CaAu6Zn6 (Immm) by DFT-r2SCAN -> C11 153 GPa, C12 82.0 GPa, C13 76.7 GPa, C22 202 GPa, C23 91.9 GPa, C33 141 GPa
Fe1 I3 Tl1 (Pnma, #62) by r²SCAN+U+rVV10 -> C44 13.9 GPa, C55 12.1 GPa, C66 18.5 GPa
Al6 La1 Pt1 (P4/mmm, #123) by DFT-r2SCAN -> C11 184 GPa, C12 36.9 GPa, C13 65.2 GPa, C33 161 GPa, C44 61.4 GPa, C66 46.3 GPa
LaNi4Pd (Cmmm) by DFT-r2SCAN -> C44 44.0 GPa, C55 70.8 GPa, C66 56.0 GPa
Sb2 Sr1 (P2_1/m, #11) by r²SCAN+rVV10 -> C11 65.8 GPa, C12 29.4 GPa, C13 19.1 GPa, C22 82.8 GPa, C23 27.6 GPa, C33 49.3 GPa
RuRh2Au (P4/mmm) by DFT-r2SCAN -> C11 449 GPa, C12 128 GPa, C13 178 GPa, C33 331 GPa, C44 108 GPa, C66 96.4 GPa
Ga2 Ir1 La5 (Pbam, #55) by DFT-r2SCAN -> C11 49.9 GPa, C12 39.9 GPa, C13 38.7 GPa, C22 66.9 GPa, C23 41.7 GPa, C33 83.0 GPa
Au4 Hf1 (Pnma, #62) by DFT-r2SCAN -> C44 29.2 GPa, C55 45.4 GPa, C66 35.9 GPa
NiSi (C2/m) by DFT-r2SCAN -> C44 108 GPa, C55 54.8 GPa, C66 97.4 GPa, C15 -44.8 GPa, C25 -13.2 GPa, C35 30.1 GPa
B1 Pt2 (Pnnm, #58) by DFT-r2SCAN -> C44 50.3 GPa, C55 68.1 GPa, C66 126 GPa
Ba3Al2Si4 (C2/m) by DFT-r2SCAN -> C46 -6.9 GPa
Cu2 Sn7 Sr6 (C2/m, #12) by DFT-r2SCAN -> C11 68.5 GPa, C12 25.3 GPa, C13 25.1 GPa, C22 68.6 GPa, C23 28.5 GPa, C33 81.6 GPa
CuZn5 (Amm2) by DFT-r2SCAN -> C44 51.2 GPa, C55 68.4 GPa, C66 71.2 GPa
Ag1 Ba2 N1 Ru1 (P4/mmm, #123) by r²SCAN+rVV10 -> C11 103 GPa, C12 21.7 GPa, C13 26.3 GPa, C33 285 GPa, C44 17.2 GPa, C66 15.5 GPa
BaGa (P-1) by DFT-r2SCAN -> C24 -0.3 GPa, C25 0.0 GPa, C26 1.7 GPa, C34 -2.0 GPa, C35 0.9 GPa, C36 1.3 GPa
C3 N1 S4 Y8 (R-3m, #166) by DFT-r2SCAN -> C11 223 GPa, C12 62.3 GPa, C13 62.4 GPa, C33 216 GPa, C44 89.9 GPa, C14 -14.0 GPa
Ir1 La1 P2 Pt1 (P4/nmm, #129) by DFT-r2SCAN -> C11 252 GPa, C12 114 GPa, C13 128 GPa, C33 272 GPa, C44 79.7 GPa, C66 48.0 GPa
Au1 Ba5 P1 (P2_1/m, #11) by r²SCAN+rVV10 -> C44 7.4 GPa, C55 7.0 GPa, C66 2.8 GPa, C15 1.3 GPa, C25 0.0 GPa, C35 -3.4 GPa
PrSi (praseodymium monosilicide) (Pnma, #62) by DFT-r2SCAN -> C11 140 GPa, C12 54.2 GPa, C13 48.9 GPa, C22 150 GPa, C23 33.1 GPa, C33 152 GPa
Cu8 S6 Si1 (Pmn2_1, #31) by DFT-r2SCAN -> C44 37.8 GPa, C55 28.8 GPa, C66 25.8 GPa
Y2Zn3Ga4Al (P-4m2) by DFT-r2SCAN -> C11 141 GPa, C12 54.4 GPa, C13 54.1 GPa, C33 172 GPa, C44 54.4 GPa, C66 52.8 GPa
Ca1 Cl18 Cs2 Ta6 (R-3, #148) by DFT-r2SCAN -> C15 -4.1 GPa
Fe6 Ge6 Sc1 (P6/mmm, #191) by DFT-r2SCAN -> C11 252 GPa, C12 68.5 GPa, C13 59.4 GPa, C33 327 GPa, C44 68.1 GPa
Al1 As2 Li1 Rb2 (Ibam, #72) by r²SCAN+rVV10 -> C11 61.6 GPa, C12 16.7 GPa, C13 4.4 GPa, C22 39.7 GPa, C23 15.4 GPa, C33 71.1 GPa